At the r2SCAN+rVV10 level, the band of the bend of NH bonded to two B and Si (mixed with the bend of NH bonded to two Si; the lower in wavenumber of 2 such; one mode per cell) at the reacting site after the step N-H* + B2H6 → N-B2H5* + H2 on β-Si3N4(0001) surface terminated with 6.0 NH2 and 6.0 NH per nm² (cell area 1.5 nm²) (remark: such values missed their lab check in r2SCAN+rVV10; the product may have lower forms) shows a harmonic frequency ω of 1180 cm-1.
At the r2SCAN+rVV10 level, the band of the antisymmetric N-H stretch of NH2 bonded to Hf and Si (one mode per cell) at the reacting site after the step N-H* + Hf(NEtMe)4 → N-Hf(NEtMe)3* + HNEtMe on Si(100)-2×1 saturated with one NH2 and one H per dimer (NH2 groups aligned on one side of the row) (cell area 1.2 nm²) (remark: the product may have lower forms) shows a harmonic frequency ω of 3461 cm-1, a band position with Morse anharmonic correction of 3300 cm-1 and a harmonic frequency ω of the deuterated analog (D for H) of 2545 cm-1.
At the GGA-PBEsol level, the band of the O-H stretch of OH bonded to Hf and In (mixed with the O-H stretch of OH bonded to Hf; one mode per cell) at the reacting site after the step Hf-O-H* + InMe3 → Hf-O-InMe2* + CH4 (earlier: HfCl4 binds at O-H and loses Cl as HCl, then H2O replaces the grafted group's Cl with OH, releasing HCl (three times)) on SiO2(101) (α-cristobalite, 4.9 single silanols/nm²) (cell area 1.6 nm²) (remark: such values missed their lab check in r2SCAN+rVV10; noisy force constants; the product may have lower forms) shows a harmonic frequency ω of 3755 cm-1.
At the HSE06 at r2SCAN's lattice level, O_N-Si_Al in wurtzite aluminum nitride (charge 0, Cs symmetry, local vibrational mode: the 2nd highest of 2, mostly of atoms other than the defect's O and Si, in a phonon gap) (remark: its lab check passed, but had no case like this) shows a harmonic frequency ω of 593 cm-1.
At the r2SCAN+rVV10 level, the band of the O-H stretch of OH bonded to Hf (one mode per cell) at the reacting site before the step O-H* + RuCp2 → O-Ru(C5H5)* + CpH on hydroxylated (-111)-oriented monoclinic HfO2 surface with 2.3 × 10¹⁴ terminal and 2.3 × 10¹⁴ bridging OH per cm² (cell area 1.3 nm²) (remark: such values missed their lab check in r2SCAN+rVV10) shows a harmonic frequency ω of 3813 cm-1, a band position with Morse anharmonic correction of 3626 cm-1 and a harmonic frequency ω of the deuterated analog (D for H) of 2775 cm-1.
At the rev-vdW-DF2 level, the band of the antisymmetric C-H stretch of CH3 bonded to Al (2 modes per cell) at the reacting site after the step AlMe3 → AlMe2* + Me* on pristine Ru(0001) slab (cell area 1.0 nm²) (remark: such values missed their lab check in r2SCAN+rVV10; the product may have lower forms) shows a harmonic vibrational frequency (intensity-weighted average) of 3008 cm-1.
At the r2SCAN+rVV10 level, the band of the rock of CH3 bonded to Si (mixed with the bend of OH bonded to two Al; the highest in wavenumber of 3 such; 3 modes per cell) at the reacting site before the step O-SiMe3* + ZnEt2 → O-ZnEt* + SiMe3Et (earlier: SiMe3(NMe2) binds at O-H and loses NMe2 as HNMe2) on hydroxylated α-Al2O3(0001) surface with 15.3 bridging OH groups per nm² (cell area 1.4 nm²) (remark: such values missed their lab check in r2SCAN+rVV10) shows a harmonic vibrational frequency (intensity-weighted average) of 832 cm-1.
At the HSE06 at r2SCAN's lattice level, Al_Y-V_O in C-type yttrium oxide (charge +2, C1 symmetry, local vibrational mode: the 2nd highest of 3, mostly of atoms other than the defect's Al) (remark: its lab check passed, but had no case like this; the structure may be metastable in r2SCAN; may lie within the host's longitudinal optical band) shows a harmonic frequency ω of 658 cm-1.